When the reaction O-H* + TiCl4 → O-TiCl3* + HCl on TiN(111) + 1 ML O (next-layer N sites) + 1/3 ML H (on O) (0.93 nm² cell, gas at 10 Pa) is calculated with transition-state theory on r²SCAN+rVV10 (remark: this method missed its lab check on sticking probabilities; a structure isn't fully relaxed), the log10 of the net rate per site in s⁻¹ at 150 °C, ignoring competing reactions is 4.1, the log10 of the net rate per site in s⁻¹ at 250 °C, ignoring competing reactions is 3.5, the log10 of the net rate per site in s⁻¹ at 350 °C, ignoring competing reactions is 3.1 and the log10 of the net rate per site in s⁻¹ at 450 °C, ignoring competing reactions is 2.7.

When the aqueous [Al(C2H3O2)3(H2O)3] complex (octahedral, singlet, ligand bound by 3 carboxyl O; ligand, in any protonation state: acetate) is calculated with ωB97M-V/SMD//B3LYP-D4 with no outer waters, the smallest Al–O_carboxyl WBI is 0.42, the highest Al–O(carboxyl) Wiberg bond order is 0.43 and the aluminum–water Wiberg bond order (WBO) is 0.35.

We ran r²SCAN-D4/SMD//B3LYP-D4 on the aqueous cleavage of the Si-O bond of Si(OH)3-OH by OH⁻ (3 further explicit waters, etchant at 1 mol/L, associative path) (remark: this method missed its lab check; the change with temperature is unreliable) and found that its log10 of the pseudo-first-order Eyring rate constant per bond in s⁻¹ at 80 °C and 1 mol/L etchant is 5.2.

When the (-203) twin boundary in β-Ga2O3 is calculated with GGA-PBEsol (remark: not checked against measurements; may depend on the cell's size), the grain-boundary energy, γGB is 0.924 J/m2.

When a surface Al atom (bonded to 3 O, and to Cl of the adsorbate; 0.3 Å above the adsorbate-free surface's top heavy atom) beside reacted SiMeCl3 (split into CH3Cl2Si (on Al and O) and Cl (on Al)) on bare alpha-Al2O3 (0001) (coverage 0.73 per nm²) is calculated with PBEsol ΔSCF on r²SCAN+rVV10 geometries (remark: its lab check passed, but had no case like this; its calibration, in a metal, may not carry over; other products may be lower), the binding energy Eb of the aluminum 2p3/2 level with respect to the vacuum level of the surface without adsorbates (calibrated to one measured line) is 78.72 eV.

We ran r²SCAN+rVV10 on a 3-atom Bi cluster on Mo(110) (lowest heaped or upright form) and found that its min. d(Bi–Bi), intracluster is 2.91 Å, its distance to the nearest surface Mo atom is 2.72 Å, its Bader net charge on the supported cluster (positive = electron-deficient) is -0.46 e, its cluster net spin magnetic moment from Hirshfeld analysis is 0.0 μB and its binding energy of the cluster to the surface, relative to the free cluster in the same frozen geometry (positive if bound) is 5.90 eV.

When H3O⁺-assisted hydrolysis of SiF3–OSi(OH)3 (a cluster mimicking SiO2) at the Si–O bond in water (3 further explicit waters, etchant at 1 mol/L, associative path) is calculated with r²SCAN-D4/SMD//B3LYP-D4 (remark: this method missed its lab check; probably too high, as the hydronium must stay beside the bond), the Int3 adduct free energy vs. free reactants (25 °C) is 53.7 kJ/mol, the fourth transition-state free energy with respect to infinitely separated reactants (silicon–oxygen bond cleavage, 25 °C) is 63.3 kJ/mol and the Gibbs energy ΔG of the post-reactive complex relative to the reactants at infinite separation (25 °C) is 43.0 kJ/mol.

When the recoil ejection of O from the surface of rearranged form of bare monoclinic HfO2(001) (kick 25° from the outward normal at a random open azimuth to the O atom, which has 2 O-Hf bonds to the surface and is outermost, 1.06 nm² cell at 0 K) is calculated with RPBE on r²SCAN geometries (remark: not checked against measurements), the rigid dissociation energy for loss of neutral O (no atoms relaxed) is 9.10 eV.

We ran LAK on r²SCAN geometries on an O atom (bonded to 1 In, 1 Ga and 2 Zn; 2.67 Å from the defect) at interstitial H (charge -1; as H on metal; nearest metals In at 1.8 Å, Zn at 1.9 Å, Zn at 2.1 Å, Zn at 2.3 Å and In at 3.2 Å) in amorphous InGaZnO4 generated with a cooling rate of 3 K/ps (remark: such values missed their lab check; a learned potential made the glass; usually not the lowest form at this charge; includes a lasting rearrangement of the glass) and found that its ¹⁷O QCC (C_Q) is 1.65 MHz.

We ran rev-vdW-DF2 on the Si-terminated TiSi(210) slab with SiHBr2 adsorbed (bulk axes b < c < a) and found that its q_Bader(ads) is -0.69 e, its ΔWF on adsorption, 0.97 nm² per adsorbate is 0.21 eV and its upper end of the adsorbate's harmonic vibrational spectrum is 2057 1/cm.

When antipolar orthorhombic (Pbca) ZrO2 with Gd on 3.12% of the cation sites and Nb on 3.12% of the cation sites (stress-free, one quasi-random Zr30GdNbO64 cell) is calculated with GGA-PBEsol (remark: not checked against measurements), the shortest axis of the pseudocubic unit cell is 5.028 Å, the bpc (apc ≤ bpc ≤ cpc) is 5.078 Å and the long-axis lattice parameter of the pseudocubic cell is 5.252 Å.

When the reaction Hf(acac)4* → Hf vacancy + Hf(acac)4(g) at a top Hf atom (originally bonded to 6 F) on HfF4(100) (1.52 nm² cell) is calculated with rev-vdW-DF2//r²SCAN+rVV10 (remark: not checked against measurements; a state may be metastable; crowded by its periodic images), the ΔE_des of the etch product is 2.48 eV.

We ran r²SCAN on r²SCAN+rVV10 geometries on the adsorbed product of the step O-SiMe3* + MoO2Cl2 → O-MoO2Cl* + SiMe3Cl (earlier: SiMe3(NMe2) binds at O-H and loses NMe2 as HNMe2) on (101) face of alpha-cristobalite SiO2 carrying 4.9 hydroxyls per square nanometre as single silanols (coverage 0.61 per nm²) (remark: the product may have lower forms) and found that its vacuum-level shift upon adsorption (vs. the adsorbate-free surface) is 0.16 eV.

When the gas-phase dissociative electron attachment e⁻ + AlMe3(SMe2) → AlMe3⁻ + Me2S is calculated with r²SCAN-D4//ωB97X-D3(BJ) (remark: not checked against measurements), the thermodynamic threshold (T = 0 K) is 0.71 eV.

We ran PBE0-D3(BJ) on gaseous W(NH2)6 and found that its d(W-N), centre to ligand is 1.988 Å, its intrinsic atomic orbital charge on the central W is 1.75 e and its Bader partial charge on the W centre is 2.88 e.

When the gas-phase reaction Si(OH)(OtBu)3 → Si(OtBu)3 + OH is calculated with ωB97M(2)//PBE0-D3(BJ) (remark: not checked against measurements), the bond strength as the dissociation enthalpy at T = 298 K is 577.7 kJ/mol.

We ran a mean-field microkinetic model on optB88-vdW//rev-vdW-DF2 (worse than guessing on published processes) on three-reactant thermal ALD of ruthenium on the Ru(0001) facet, with a Ru(PF3)5 dose, then a HI dose, then a H2 dose (doses: 10 Pa for 2 s then 100 Pa for 10 s then 100 Pa for 10 s, with 5 s purges) (remark: this model missed its lab check; no growth of Ru; that may be false, as this functional puts deposition too far uphill) and found that its net Ru growth per cycle at 100 °C is 0.00 atoms/nm², its net Ru growth per cycle at 200 °C is 0.00 atoms/nm², its net Ru growth per cycle at 300 °C is 0.00 atoms/nm² and its net Ru growth per cycle at 400 °C is 0.00 atoms/nm².

We ran PBEsol on HSE06 geometries on a manganese-on-silicon substitution in β-Si3N4 (charge +1, spin 1, about Cs symmetry, nucleus: Mn with 4 N at 1.74 to 1.78 Å, part of the defect and with the most spin) and found that its net unpaired spin inside the atomic Voronoi polyhedron is 1.650 electrons.

When P21/c HfO2 with 6.25% of the cations replaced by Dy, charge-balanced by O vacancies at 1.56% site concentration (stress-free, one quasi-random Hf30Dy2O63 cell) is calculated with LDA (remark: not checked against measurements), the shortest axis of the pseudocubic unit cell is 5.086 Å, the bpc (apc ≤ bpc ≤ cpc) is 5.148 Å and the long-axis lattice parameter of the pseudocubic cell is 5.243 Å.

We ran HSE06 on r²SCAN+rVV10 geometries on monoclinic P21/c ZrO2 co-doped with La (6.25%) and Nb (6.25%) on the cation sublattice (clamped to the polar phase's (001) plane at +2% biaxial strain, in its own lowest orientation, one quasi-random Zr28La2Nb2O64 cell) (remark: not checked against measurements) and found that its calculated energy band gap (counting any defect levels) is 4.57 eV.

We ran ωB97M-V//r²SCAN+rVV10 on the reaction C2H2(g) → C2H2* (addition to dangling bonds; one C atom bonds to each site) at two neighbouring rebonded atoms at a step's foot (bare Si and bare Si) on 2×1-reconstructed Si(001) with rebonded SB steps, otherwise H-terminated (4.73 nm² cell) (remark: not checked against measurements) and found that its reaction energy from separated reactants to product is -3.53 eV.

When the reaction RhCl(PF3)* → RhCl* + PF3* on Rh(111) precovered with 6.0 N per nm² (1.01 nm² cell) is calculated with harmonic transition-state theory on RPBE//rev-vdW-DF2 (remark: the layer rearranges into a lower form than its reference; the layer has a lower arrangement that the search missed), the base-10 logarithm of the per-site reverse rate constant in s⁻¹ at 300 °C and unit coverages is 1.2.

We ran one-shot HSE06 on r²SCAN+rVV10 orbitals and geometries on the 4-cation-layer rutile (P42/mnm) SnO2(110) slab in vacuum (2×1 cell, with 2 HCl taken up on each face per 43 Å² cell) (remark: not checked against measurements; sensitive to the arrangement of H; a one-shot gap may be too wide; the k-mesh can miss a band edge) and found that its EA (bulk band edge, mean of both faces) is 6.18 eV.

We ran r²SCAN+rVV10 on monoclinic (P21/c) ZrO2 with Y on 6.25% of the cation sites and Ta on 6.25% of the cation sites (stress-free, one quasi-random Zr28Y2Ta2O64 cell) (remark: not checked against measurements) and found that its shortest axis of the pseudocubic unit cell is 5.133 Å, its bpc (apc ≤ bpc ≤ cpc) is 5.239 Å and its long-axis lattice parameter of the pseudocubic cell is 5.289 Å.